Computed values

With r2SCAN+rVV10, we obtain for LiTl2ScCl6 (space group Fm-3m) a Bader volume averaged over Li sites of 3.5 Å^3, a Bader volume averaged over Tl sites of 30.5 Å^3, a Bader volume averaged over Sc sites of 9.4 Å^3 and a Bader volume averaged over Cl sites of 28.4 Å^3.